Calculations on PbAlBHfSe6 [R3] with MACE-MPA-0+D3(BJ) (machine-learned potential) (remark: doubtful: the cell and its end members may not have kept one structure) yield an energy of mixing from PbB2HfSe6 and PbAl2HfSe6 in the R-3 structure of 53.96 meV/atom.